Calculated properties

crystal & case & theory & remark & result \\
\hline
the reaction CHC* → CH* + C* on Mo(111) & - & RPBE//rev-vdW-DF2 & - & activation energy (E$_a$) relative to the adsorbed reactant state 1.21 eV \\
reaction RuO(Cp)* → RuO* + (Cp)* on Ru(10-15) & - & rev-vdW-DF2 & this method missed its lab check; the barrier may be too low, as DFT didn't follow the whole path & activation energy (E$_a$) relative to the adsorbed reactant state 0.30 eV \\
reaction SiH2OC(CH3)(CHC(CH3)(O))* → acac* + SiH2* on Sc/Si-terminated ScSi(010) (axes c < a < b) & acac: acetylacetonate & optB88-vdW//rev-vdW-DF2 & the same calculation in rev-vdW-DF2 missed its lab check; the program warned about an electronic state & activation energy (E$_a$) relative to the adsorbed reactant state 0.41 eV \\
dissociation step Mo(NH)Br$_3$(ad) → MoBr$_3$(ad) + NH(ad) on β-Mo$_2$N(001) with mixed Mo/N termination & - & rev-vdW-DF2 & this method missed its lab check; the program warned about an electronic state; a reactant or product has no intact minimum & activation energy (E$_a$) relative to the adsorbed reactant state 1.07 eV \\
CH$_2$CH* → CH$_2$* + CH* on Si-terminated IrSi(011) (b < a < c) & - & optB88-vdW//rev-vdW-DF2 & the same calculation in rev-vdW-DF2 missed its lab check & activation energy (E$_a$) relative to the adsorbed reactant state 1.51 eV \\
decomposition step of surface-bound cyclic C(CHCH$_3$)CHCHCHCH to cyclic C(CHCH$_2$)CHCHCHCH plus adsorbed H on Rh(111) & - & RPBE//rev-vdW-DF2 & - & activation energy (E$_a$) relative to the adsorbed reactant state 0.75 eV; E$_{TS}$ relative to the gas-phase reactant -0.90 eV \\
CH$_3$NH$_2$* dissociation into CH$_3$* and NH$_2$* on the Ni/Si-terminated NiSi(111) surface & - & rev-vdW-DF2 & this method missed its lab check & activation energy (E$_a$) relative to the adsorbed reactant state 1.76 eV; E$_{TS}$ relative to the gas-phase reactant 0.29 eV \\
H-transfer step from adsorbed C$_2$H$_5$ to the Ir(211) surface, C$_2$H$_5$* → C$_2$H$_4$* + H* & - & optB88-vdW//rev-vdW-DF2 & the same calculation in rev-vdW-DF2 missed its lab check & activation energy (E$_a$) relative to the adsorbed reactant state 0.35 eV \\
the reaction Al(CH3CH(CH2)CH3)2Cl* → Al(CH3CH(CH2)CH3)Cl* + CH3CH(CH2)CH3* on Al/Ir-terminated IrAl(110) & - & RPBE//rev-vdW-DF2 & an adsorbate has partly split & activation energy (E$_a$) relative to the adsorbed reactant state 0.44 eV \\
SiH$_3$SiH$_2$SiH$_2$* → SiH$_2$SiH$_2$* + SiH$_3$* on Si-terminated NiSi$_2$(111) & - & r2SCAN+rVV10//rev-vdW-DF2 & the same calculation in rev-vdW-DF2 missed its lab check & activation energy (E$_a$) relative to the adsorbed reactant state 0.86 eV \\
elementary step SiI$_2$N(CH$_3$)$_2$* + * → SiIN(CH$_3$)$_2$* + I* on C54-TiSi$_2$(111) with Si termination & - & r2SCAN+rVV10//rev-vdW-DF2 & the same calculation in rev-vdW-DF2 missed its lab check & activation energy (E$_a$) relative to the adsorbed reactant state 0.37 eV \\
RhH(PF$_3$)$_4$* decomposition to RhH(PF$_3$)$_3$* + PF$_3$* on an Si-terminated MnP-type RhSi(011) slab with axes labelled so that b < a < c & - & rev-vdW-DF2 & this method missed its lab check & activation energy (E$_a$) relative to the adsorbed reactant state 0.50 eV; E$_{TS}$ relative to the gas-phase reactant -0.13 eV \\
dissociation of adsorbed SiCl$_2$I into SiCl$_2$* and I* on Si-terminated t-MoSi$_2$(112) (tetragonal) & - & RPBE//rev-vdW-DF2 & - & activation energy (E$_a$) relative to the adsorbed reactant state 0.48 eV \\
the reaction CH3F* → CH3* + F* on Al/Rh-terminated RhAl(110) & - & rev-vdW-DF2 & this method missed its lab check & activation energy (E$_a$) relative to the adsorbed reactant state 0.80 eV; E$_{TS}$ relative to the gas-phase reactant 0.54 eV \\
the reaction Al(CH3)ClI* → Al(CH3)Cl* + I* on Al-terminated γ-TiAl(110) & - & RPBE//rev-vdW-DF2 & - & activation energy (E$_a$) relative to the adsorbed reactant state 0.04 eV; E$_{TS}$ relative to the gas-phase reactant -0.95 eV \\
surface dissociation step AlH$_2$F* + * → AlH$_2$* + F* on Al/Ni-terminated NiAl(110) & - & rev-vdW-DF2 & this method missed its lab check & activation energy (E$_a$) relative to the adsorbed reactant state 0.82 eV; E$_{TS}$ relative to the gas-phase reactant -1.18 eV \\
the reaction CoCp(CO)2* → CoCp(CO)* + CO* on Al/Co-terminated CoAl(110) & - & rev-vdW-DF2 & this method missed its lab check; the program warned about an electronic state; it probably has a faster way to split & activation energy (E$_a$) relative to the adsorbed reactant state 0.03 eV; E$_{TS}$ relative to the gas-phase reactant -2.86 eV \\
reaction O$_2$* → 2 O* on Al-terminated RuAl(100) & - & r2SCAN+rVV10//rev-vdW-DF2 & the same calculation in rev-vdW-DF2 missed its lab check; it probably has a faster way to split; the saddle is mainly another motion than the bond's breaking & activation energy (E$_a$) relative to the adsorbed reactant state 0.07 eV; E$_{TS}$ relative to the gas-phase reactant -3.12 eV \\
loss of H from cyclo[CH$_2$CH$_2$CHCHCH](a) to yield CpH(a) + H(a) on Al$_3$Ti (Al-terminated (110) surface) & - & RPBE//rev-vdW-DF2 & - & activation energy (E$_a$) relative to the adsorbed reactant state 1.15 eV \\
Si(CH$_3$)$_2$(CHCH$_2$)* → Si(CH$_3$)(CHCH$_2$)* + CH$_3$* on Al-terminated θ-CuAl$_2$(001) & - & rev-vdW-DF2 & this method missed its lab check & activation energy (E$_a$) relative to the adsorbed reactant state 1.03 eV \\
reaction WHCp2* → WCp2* + H* on W(110) & - & r2SCAN+rVV10//rev-vdW-DF2 & the same calculation in rev-vdW-DF2 missed its lab check & activation energy (E$_a$) relative to the adsorbed reactant state 0.14 eV \\
dissociation of adsorbed SiCl$_3$F into SiCl$_3$* and F* on Si-terminated t-WSi$_2$(112) (tetragonal) & - & rev-vdW-DF2 & this method missed its lab check; a lower path, on which other bonds change too, may exist; only an estimate, as no saddle converged & activation energy (E$_a$) relative to the adsorbed reactant state 0.70 eV; E$_{TS}$ relative to the gas-phase reactant 0.30 eV \\
F-transfer step from adsorbed OC(O)CC(O)CF$_2$O to the Cu(111) surface, OC(O)CC(O)CF$_2$O* → OC(O)CC(O)CFO* + F* & - & r2SCAN+rVV10//rev-vdW-DF2 & the same calculation in rev-vdW-DF2 missed its lab check & activation energy (E$_a$) relative to the adsorbed reactant state 0.14 eV \\
the reaction Ta(CH3)(NH3)Cl2* → Ta(CH3)(NH2)Cl2* + H* on N-terminated ε-TaN(10-11) & - & optB88-vdW//rev-vdW-DF2 & the same calculation in rev-vdW-DF2 missed its lab check & activation energy (E$_a$) relative to the adsorbed reactant state 0.73 eV \\